First-principles data

According to GGA-PBEsol, B$_2$PSb (space group P-4m2) (same cell size and shape as B$_2$PAs) has a lowest optical phonon at the zone centre (negative if imaginary) of 189.7 cm⁻¹.
According to GGA-PBEsol, InGaSTe$_2$ (space group Cc) (-1% (001) biaxial strain) (remark: doubtful) has a mean electronic relative permittivity of 9.152 and a long-wavelength refractive index (mean over directions) of 3.025.